1. NaCdMoF6 (P312): r2SCAN+U mean atomic volume 14.4 Å^3/atom
2. Cs2NaMnO4 (P21/m): r2SCAN+U mean atomic volume 19.1 Å^3/atom